HSE06 predicts that strontium-site indium in melt-quenched amorphous Sr20Ti20O60 (mean over sites) (remark: this method failed its lab check; a learned potential made the glass) has an ε(+/0) − E_v of 3.82 eV, a donor ionization energy (+/0) of 0.98 eV, an acceptor ionization energy (0/-) of 2.99 eV, an E_c − ε(0/-) of 1.82 eV, an ε(+/-) − E_v of 3.41 eV and an E_c − ε(+/-) of 1.40 eV. r2SCAN predicts that Ba on the In site (Ba(In)) in amorphous InGaZnO (atomic ratio In:Ga:Zn:O = 14.3:14.3:14.3:57.1) (arithmetic mean over sites) (remark: the same calculation in HSE06 failed its lab check; a learned potential made the glass) has an acceptor ionization energy (0/-) of 0.33 eV. HSE06 gives oxygen-site carbon in melt-quenched amorphous Ta28.57O71.43 (mean over sites) (remark: this method failed its lab check; a learned potential made the glass; often metastable) an ε(+/0) − E_v of 3.34 eV, a donor ionization energy (+/0) of 1.55 eV, an acceptor ionization energy (0/-) of 3.72 eV, an E_c − ε(0/-) of 1.17 eV, an ε(+/-) − E_v of 3.53 eV and an E_c − ε(+/-) of 1.36 eV. HSE06 gives lanthanum-site silicon in melt-quenched amorphous La40O60 (mean over sites) (remark: this method failed its lab check; a learned potential made the glass; the carrier often lies away from the defect) an ε(+/0) − E_v of 4.01 eV, a donor ionization energy (+/0) of 0.76 eV, an acceptor ionization energy (0/-) of 4.14 eV and an E_c − ε(0/-) of 0.64 eV. r2SCAN predicts that the ruthenium interstitial in melt-quenched amorphous Zr33.33O66.67 (mean over sites) (remark: the same calculation in HSE06 failed its lab check; a learned potential made the glass) has an ε(4+/3+) − E_v of 0.99 eV, an ε(3+/2+) − E_v of 1.55 eV, an ε(2+/+) − E_v of 2.60 eV, an ε(+/0) − E_v of 2.63 eV and an ε(2+/0) − E_v of 2.61 eV. r2SCAN predicts that I on O's site in amorphous HfAl2O5 (mean over sites) (remark: the same calculation in HSE06 failed its lab check; a learned potential made the glass) has an ε(+/0) − E_v of 4.01 eV, an acceptor ionization energy (0/-) of 4.06 eV and an ε(+/-) − E_v of 4.04 eV. HSE06 predicts that oxygen-site chlorine in melt-quenched amorphous Hf18.18Si18.18O45.45N18.18 (mean over sites) (remark: this method failed its lab check in oxides; a learned potential made the glass; the carrier often lies away from the defect) has an ε(+/0) − E_v of 3.44 eV, a donor ionization energy (+/0) of 0.94 eV, an acceptor ionization energy (0/-) of 3.01 eV, an E_c − ε(0/-) of 1.37 eV, an ε(+/-) − E_v of 3.23 eV and an E_c − ε(+/-) of 1.16 eV. HSE06 predicts that tungsten-site rhenium in melt-quenched amorphous W25O75 (mean over sites) (remark: this method failed its lab check; a learned potential made the glass; the carrier often lies away from the defect) has an ε(-/2-) − E_v of 3.44 eV, an E_c − ε(-/2-) of 0.32 eV, an ε(2-/3-) − E_v of 3.67 eV, an E_c − ε(2-/3-) of 0.10 eV, an ε(0/2-) − E_v of 3.37 eV and an E_c − ε(0/2-) of 0.40 eV. HSE06 predicts that oxygen-site sulfur in melt-quenched amorphous Nb28.57O71.43 (mean over sites) (remark: this method failed its lab check; a learned potential made the glass) has an ε(2+/+) − E_v of 3.35 eV, an E_c − ε(2+/+) of 0.96 eV, an ε(+/0) − E_v of 1.97 eV, a donor ionization energy (+/0) of 2.34 eV, an acceptor ionization energy (0/-) of 4.05 eV and an E_c − ε(0/-) of 0.26 eV. HSE06 predicts that hafnium-site bismuth in melt-quenched amorphous Hf33.33O66.67 (mean over sites) (remark: this method failed its lab check; a learned potential made the glass) has an ε(+/0) − E_v of 1.83 eV, a donor ionization energy (+/0) of 3.79 eV, an acceptor ionization energy (0/-) of 1.47 eV, an E_c − ε(0/-) of 4.15 eV, an ε(-/2-) − E_v of 4.90 eV and an E_c − ε(-/2-) of 0.72 eV. HSE06 gives silicon-site tin in melt-quenched amorphous Si33.33O66.67 (mean over sites) (remark: this method failed its lab check; a learned potential made the glass; HSE06 spreads holes too much in silica) an ε(0/2-) − E_v of 5.72 eV and an E_c − ε(0/2-) of 1.78 eV. HSE06 predicts that As on Si's site in amorphous Si2N2O (mean over sites) (remark: this method failed its lab check in oxides; a learned potential made the glass) has an ε(+/0) − E_v of 1.61 eV, a donor ionization energy (+/0) of 3.08 eV, an acceptor ionization energy (0/-) of 1.51 eV, an E_c − ε(0/-) of 3.18 eV, an ε(+/-) − E_v of 1.56 eV and an E_c − ε(+/-) of 3.13 eV.